{"compound": "cubic BaCd", "space_group": "Pm-3m", "method": "RPBE", "lattice constant a [Å]": 4.354, "observed": "a = 4.215 Å (bcc)"}